Computed values

SrPt2Hg3 (#191)
functional: SevenNet-l3i5 (machine-learned potential)
formation energy: -0.3 eV/atom

MgHg2ZnTe4 (#115)
functional: DFT-LDA
formation energy: -0.4 eV/atom

GeV3C3Sn (#38)
functional: OFR2
remark: doubtful: it includes the strain energy of another functional's geometry
formation energy: 0.3 eV/atom

LaMoN3 (Ama2)
functional: BLYP
remark: doubtful: it includes the strain energy of another functional's geometry
formation energy: -1.1 eV/atom

Ca2IrCuC (P4/mmm)
functional: HSE
formation energy: -0.2 eV/atom

NaCd2InBr6 (R3)
functional: GGA-PBEsol
formation energy: -1.0 eV/atom

CrB4 (#71)
functional: GGA-PBEsol
formation energy: -0.3 eV/atom

Ti5Rh3 (#123)
functional: DFT-LDA
remark: doubtful: it includes the strain energy of another functional's geometry
formation energy: -0.6 eV/atom

AgGa2Ge (#123)
functional: r²SCAN
remark: doubtful: it relaxed to a cell whose proportions differ from the given one's by over 8%
formation energy: 0.2 eV/atom

BaPd2Pt2Ag (#44)
functional: HSE
formation energy: -0.4 eV/atom

CsRb2TaSe4 (#121)
functional: r²SCAN
formation energy: -1.3 eV/atom

MgGe3S2Se2 (#166)
functional: DFT-LDA
remark: doubtful: it includes the strain energy of another functional's geometry
formation energy: -0.5 eV/atom

ZrVI6 (#162)
functional: DFT-LDA
remark: not the ground state
formation energy: -1.1 eV/atom

CdTiBr6 (#148)
functional: HSE
formation energy: -1.2 eV/atom

Ag2W3Mo3O16 (#5)
functional: GGA-PBEsol
formation energy: -1.8 eV/atom

InFeVBr6 (#149)
functional: optB86b-vdW
remark: not the ground state; doubtful: it includes the strain energy of another functional's geometry
formation energy: -0.9 eV/atom

AgCo4Sn (F-43m)
functional: r²SCAN
remark: doubtful
formation energy: 0.2 eV/atom

LuSc2InGaN5 (#44)
functional: DFT-LDA
remark: doubtful: it includes the strain energy of another functional's geometry
formation energy: -1.4 eV/atom

CdHg4S5 (#44)
functional: BLYP
remark: doubtful: it includes the strain energy of another functional's geometry
formation energy: -0.3 eV/atom

Ag8Al (I4/mmm)
functional: mBEEF
remark: doubtful: it includes the strain energy of another functional's geometry
formation energy: -0.1 eV/atom

Na2SrPbI6 (R3)
functional: PET-OMat-S (machine-learned potential)
formation energy: -1.3 eV/atom

Hf4S5Te3 (#6)
functional: SCAN
remark: doubtful: it includes the strain energy of another functional's geometry
formation energy: -1.4 eV/atom

KGeP (#186)
functional: r²SCAN
formation energy: -0.4 eV/atom

Ge3Si3C2 (#25)
functional: DFT-LDA
formation energy: 0.4 eV/atom